Zr2Pd2Ag2InAl (P-4m2), neutral Ag vacancy, 32-atom cell, from the pure elements by r²SCAN+SOC (remark: doubtful: it includes the strain energy of another functional's geometry) -> defect formation energy 0.2 eV
TiNi$_2$Te$_3$ (P2$_1$/m), neutral tellurium vacancy (next to 3 Ni and 1 Ti), 24-atom cell by HSE06 -> density of states within about 0.4 eV of the Fermi level 0.466 states/eV per atom